Crystal  Space group  System  Theory  Result  measured
Al3PAs2  I-4m2  -1% (001) biaxial strain  PBEsol+D3  strain-induced change in total energy 1.579 meV/atom; average in-plane stress (σxx + σyy)/2 (tensile > 0) -1.161 GPa  -
MgRh2NiC  P4/mmm  -  DFT-LDA  ΔEf -0.27 eV atom⁻¹  -
TiZr2S3Se3  P3m1  -  vdW-DF3-opt2  volume per atom 22.6 Å³/atom  -
ScInAl2N4  P2/m  -  PET-MAD-S 1.6 (machine-learned potential)  lowest Γ-point phonon frequency excluding acoustic modes (imaginary reported as negative) 175.7 1/cm; directionally averaged lattice thermal conductivity κL at 300 K 14.88 W m⁻¹ K⁻¹; lattice thermal conductivity (κxx + κyy + κzz)/3 at 300 K with one isotope per element 14.90 W m⁻¹ K⁻¹  -
SrAl2O4  Fd-3m  -  r2SCAN meta-GGA  εs 10.9  -
YNbO4  P2/c  -  r2SCAN meta-GGA  isotropic aggregate VS 3.565 km/s; Debye characteristic temperature from elastic data 515.3 K  -
Mg2RuInGa2  C2/m  -  PBEsol+DMFT  calculated band-gap energy 0.00 eV  -
B6Si  R-3m  -  vdW-DF-C09  ΔEf 0.07 eV atom⁻¹  B6Si (phase not stated): formation enthalpy = -0.173 eV/atom